Simulation summary

Ca2AuZn3 (R-3m) | DFT (r2SCAN) | E_form: -0.43 eV atom⁻¹
Sr2Ir3Rh (R-3m, no. 166) | PET-OMat-S (machine-learned potential) | E_form: -0.26 eV atom⁻¹
Pt2IrSi3 (P4/mmm, no. 123) | r2SCAN-L | E_form: -0.06 eV atom⁻¹
AgAu5TaNbS8 (P-4m2) | r2SCAN-L | E_form: -0.41 eV atom⁻¹
K2MgZrS4 (P2/m, no. 10) | DFT-PBEsol | E_form: -1.51 eV atom⁻¹
Ta3VRh4 (I4/mmm) | MS1 | E_form: -0.51 eV atom⁻¹
Rb3ICl2F6 (C2/m) | DFT-PBEsol | E_form: -1.80 eV atom⁻¹
Pb5Se3Te2 (C2/m) | r2SCAN+rVV10 | E_form: -0.59 eV atom⁻¹